First-principles data

Compound, Space group, System, Functional, Remark, Relative energy vs. P4/nmm ordering [meV atom⁻¹]
BaSrHfZrO6, P42/mmc, -, DFT (PBEsol), -, 1.963
Nb₂CN, "Imm2, orthorhombic", -, revPBE, doubtful: it includes the strain energy of another functional's geometry, -10.17
ordered Sn₀.₅Ge₀.₅O, "P4mm, tetragonal", -, vdW-DF-C09, -, 4.201
PdAu, "Imm2, orthorhombic", -, EAM (force field), -, -14.63
AuGaTe2, P4/mmm, P4/mmm order with 50% unlike pairs, MS2, doubtful: it includes the strain energy of another functional's geometry, -2.172